DFT results

MoTlOCl4 (C2), two-dimensional crystal, 2 layers by PBEsol+DMFT -> largest long-lived d-shell local moment in the paramagnetic state 0.899 Bohr magnetons, largest equal-time local magnetic moment of any d shell 1.716 Bohr magnetons
Ni2AlO4 (I41/amd), neutral Al vacancy, 28-atom cell by PBEsol+DMFT -> largest long-lived d-shell local moment in the paramagnetic state 1.297 Bohr magnetons, largest equal-time local magnetic moment of any d shell 1.561 Bohr magnetons
CrMnIrSi, (110)-oriented film, about 8 Å thick, with Ti for the outermost Cr by PBEsol+DMFT -> largest long-lived d-shell local moment in the paramagnetic state 3.013 Bohr magnetons, largest equal-time local magnetic moment of any d shell 3.301 Bohr magnetons
CrNbCN (P4/mmm), neutral antisite chromium on the niobium sublattice (CrNb), 32-atom cell by PBEsol+DMFT -> largest long-lived d-shell local moment in the paramagnetic state 2.447 Bohr magnetons, largest equal-time local magnetic moment of any d shell 2.862 Bohr magnetons
ScTaRuFe (F-43m) by PBEsol+DMFT -> largest long-lived d-shell local moment in the paramagnetic state 0.164 Bohr magnetons, largest equal-time local magnetic moment of any d shell 1.697 Bohr magnetons
Fe7Rh (Im-3m) by PBEsol+DMFT -> largest long-lived d-shell local moment in the paramagnetic state 2.295 Bohr magnetons, largest equal-time local magnetic moment of any d shell 2.617 Bohr magnetons
Y3NiCu2Al3 (P-62m) by PBEsol+DMFT -> largest long-lived d-shell local moment in the paramagnetic state 0.029 Bohr magnetons, largest equal-time local magnetic moment of any d shell 0.990 Bohr magnetons, quasiparticle mass renormalization 1.025
CoSn4 (P4/nbm) by PBEsol+DMFT -> largest long-lived d-shell local moment in the paramagnetic state 0.157 Bohr magnetons, largest equal-time local magnetic moment of any d shell 1.368 Bohr magnetons, quasiparticle mass renormalization 1.204
Pd7Cu (Fm-3m), Zn substituting for Cu, 1 in 4 by PBEsol+DMFT -> largest long-lived d-shell local moment in the paramagnetic state 0.105 Bohr magnetons, largest equal-time local magnetic moment of any d shell 0.706 Bohr magnetons
Ti5MnIr6 (Immm), Zr substituting for Ti (next to 8 Ir), 1 in 10 by PBEsol+DMFT -> largest long-lived d-shell local moment in the paramagnetic state 2.588 Bohr magnetons, largest equal-time local magnetic moment of any d shell 3.059 Bohr magnetons
NiAlGe (F-43m), palladium atom occupying a nickel lattice site (PdNi), 1 in 8 by PBEsol+DMFT -> largest long-lived d-shell local moment in the paramagnetic state 0.021 Bohr magnetons, largest equal-time local magnetic moment of any d shell 0.949 Bohr magnetons
Mg4Rh3Ni (R-3m) by PBEsol+DMFT -> largest long-lived d-shell local moment in the paramagnetic state 0.139 Bohr magnetons, largest equal-time local magnetic moment of any d shell 0.971 Bohr magnetons
β1-Ni3Si, vanadium atom occupying a nickel lattice site, 1 in 24 by PBEsol+DMFT -> largest long-lived d-shell local moment in the paramagnetic state 0.710 Bohr magnetons, largest equal-time local magnetic moment of any d shell 1.935 Bohr magnetons
Fe5Al3 (Im-3m) by PBEsol+DMFT -> largest long-lived d-shell local moment in the paramagnetic state 2.326 Bohr magnetons, largest equal-time local magnetic moment of any d shell 2.617 Bohr magnetons
K2MnSe2 (Ibam), neutral native potassium interstitial (K_{i}), 30-atom cell by PBEsol+DMFT (remark: not the ground state) -> largest long-lived d-shell local moment in the paramagnetic state 4.763 Bohr magnetons, largest equal-time local magnetic moment of any d shell 4.788 Bohr magnetons
MoSi2-type Ti2Pd (I4/mmm) by PBEsol+DMFT -> largest long-lived d-shell local moment in the paramagnetic state 0.110 Bohr magnetons, largest equal-time local magnetic moment of any d shell 1.664 Bohr magnetons